Calculated properties

compound, case, theory, remark, d(H–H) in the adsorbate [Å]
H2 on Si-terminated tetragonal MoSi2(112) in the presence of preadsorbed oxygen (14.5 × 10¹⁴ atoms/cm²), A = 1.24 nm², rev-vdW-DF2, the surface itself rearranges; the layer has a lower arrangement that the search missed; may include a further rebuilding of the surface, 0.75
H2 on Mo(321) with 10.8 preadsorbed F atoms per nm², A = 1.11 nm², rev-vdW-DF2, -, 0.75
H2 on Ru(0001) with 11.8 preadsorbed O atoms per nm², A = 1.02 nm², rev-vdW-DF2, "a stray imaginary mode, so a lower structure may lie near", 0.75
H2 on Rh(111) in the presence of preadsorbed EtCp (2.5 ligands/nm²), A = 1.57 nm², rev-vdW-DF2, an adsorbed state may be short-lived; it may split as it lands, 0.75
H2 adsorbed on the Ir(111) surface precovered with 2.9 × 10^14 PF3/cm², A = 1.03 nm², rev-vdW-DF2, -, 0.75
H2 adsorbed on Al/Ni-terminated NiAl(110), -, rev-vdW-DF2, -, 0.75